Simulation summary

Crystal	Symmetry	System	Method	Result
tetragonal Ta₄Mn	I4/m, #87	-	PET-OMat-S (machine-learned potential)	lowest ω_opt(Γ) (< 0 if imaginary) 110.0 cm^-1
rhombohedral LiBrF₆	R-3m, #166	-	PBEsol	lowest ω_opt(Γ) (< 0 if imaginary) -111.1 cm^-1; average ε∞ 2.144; long-wavelength refractive index n∞ averaged over polarisation directions 1.464; signed birefringence (nε − nω) 0.091
tetragonal MgNi₂Al	P4/mmm, #123	under uniaxial strain of +0.75% in the [110] direction	HSE12s	lowest ω_opt(Γ) (< 0 if imaginary) 159.7 cm^-1
orthorhombic HfTaGa	Ima2, #46	-	PBEsol	lowest ω_opt(Γ) (< 0 if imaginary) 77.83 cm^-1; e-ph coupling constant 0.308; conduction-electron mean free path at room temperature 7.109 nm
trigonal AgCu₃Pt₂	P3m1, #156	-	PET-OMat-S (machine-learned potential)	lowest ω_opt(Γ) (< 0 if imaginary) 36.92 cm^-1
tetragonal VPd₂Au	P4/mmm, #123	+1.5% [100] uniaxial strain, lateral dimensions fixed	PBEsol	lowest ω_opt(Γ) (< 0 if imaginary) 74.88 cm^-1
β1-Cu₃Al	-	+1.5% [111] uniaxial strain, lateral dimensions fixed	EAM (force field)	lowest ω_opt(Γ) (< 0 if imaginary) 190.6 cm^-1
tetragonal CaZn₂In	P4/mmm, #123	-	PET-OMAD-S (machine-learned potential)	lowest ω_opt(Γ) (< 0 if imaginary) 45.61 cm^-1
TiMnRhSi	F-43m	-	optB88-vdW	lowest ω_opt(Γ) (< 0 if imaginary) 253.3 cm^-1
3R-TaS₂	-	(0001) in-plane biaxial strain of +2%	r2SCAN+D3(BJ)	lowest ω_opt(Γ) (< 0 if imaginary) 221.6 cm^-1
trigonal ordered Cs₀.₅Rb₀.₅CdAs	P-3m1, #164	-	r2SCAN	lowest ω_opt(Γ) (< 0 if imaginary) 37.61 cm^-1
LiNbO3-type ZnGeO₃	-	[1-100], [11-20] shear strain component = +5.4%	r2SCAN	lowest ω_opt(Γ) (< 0 if imaginary) 125.4 cm^-1; average ε∞ 4.302; long-wavelength refractive index n∞ averaged over polarisation directions 2.074